Simulation summary

1. missing O atom near the interface of amorphous La2O3 with amorphous SiO2, 0.3 Å into the amorphous SiO2 from interface 1, total charge +2, reaction: H in the O vacancy + H on a nearby anion → the vacancy + H2: DFT-r2SCAN (remark: one path at one site in one model; a doubtful saddle; no saddle lies above both ends; the reactants have a lower arrangement; not checked against measurements) forward barrier 1.78 eV
2. dangling bond of O3≡Ge• type near the Ge(001)/GeO2 interface, 3.7 Å into the amorphous GeO2 from interface 2, total charge 0, reaction: Ge-H + HCl → Ge-Cl + H2: r²SCAN+rVV10 (remark: one path at one site in one model; an end point may not be fully relaxed; the reactants have a lower arrangement; not checked against measurements) forward barrier 2.34 eV, reaction energy (final less initial state) 0.33 eV
3. an N dangling bond (backed by two Ga and one Al) near the interface of SiO2 on the polar faces of Al0.25Ga0.75N, 0.8 Å into the Al0.25Ga0.75N from interface 2, the N face, (000-1), of Al0.25Ga0.75N against SiO2, total charge 0, reaction: N-H + H′2 → N-H′ + HH′: DFT-HSE06 (remark: one path at one site in one model; not checked against measurements) forward barrier 2.23 eV, reverse barrier 2.23 eV, reaction energy (final less initial state) 0.00 eV
4. a regular O atom near the interface of SiO2 on the polar faces of 4H-SiC, 2.5 Å into the amorphous SiO2 from interface 2, the C face, (000-1), of 4H-SiC against SiO2, total charge +1, reaction: H in a bond of the channel → H on the interface's O: DFT-HSE06 (remark: one path at one site in one model; the bonds that change differ from those named; may include a change elsewhere in the stack; not checked against measurements) forward barrier 1.65 eV, reverse barrier 1.86 eV, reaction energy (final less initial state) -0.21 eV
5. O vacancy near the interface of HfO2/SiO2 on Si(001) (model 2), 0.5 Å into the amorphous SiO2 from interface 1, the upper (001) face of Si against SiO2, total charge 0, reaction: Si-Si + H2O → Si-OH + H-Si: HISS (remark: one path at one site in one model; the bonds that change differ from those named; not checked against measurements) forward barrier 2.73 eV, reverse barrier 2.67 eV, reaction energy (final less initial state) 0.06 eV
6. •Ga≡N3 defect near the interface of SiO2 on polar-face GaN, 0.7 Å into the GaN from interface 1, the Ga face, (0001), of GaN against SiO2, total charge 0, reaction: Ga-H → bare Ga + H on a nearby anion: DFT-HSE06 (remark: one path at one site in one model; more than one step, with one saddle converged; not checked against measurements) forward barrier 2.50 eV, reverse barrier 0.60 eV
7. SiO2 on Si0.75Ge0.25(001) strained to Si, Si dangling bond (backed by two Si and one Ge, a centre of the Pb family) near the interface, 0.9 Å into the Si0.75Ge0.25 from interface 1, total charge 0, reaction: Si-H + NH3 → Si-NH2 + H2: HISS (remark: one path at one site in one model; not checked against measurements) forward barrier 1.54 eV, reverse barrier 1.40 eV, reaction energy (final less initial state) 0.14 eV
8. pristine Hf-O bond near the interface of a monoclinic HfO2(001) layer on amorphous SiO2, 0.1 Å into the monoclinic HfO2 from interface 2, total charge 0, reaction: among the atoms of Hf-O + H2, a step that breaks Si-O and H-H and forms Si-H, Si-O and O-H: DFT-r2SCAN (remark: one path at one site in one model; a more direct path may be much lower; not checked against measurements) forward barrier 2.20 eV, reverse barrier 0.80 eV